DFT results

[r2SCAN+U] BaMgMnF7 [P21/c]: average electron effective mass = 12.00 m_e
[r2SCAN+rVV10] KLaGeS4 [P21]: average electron effective mass = 1.20 m_e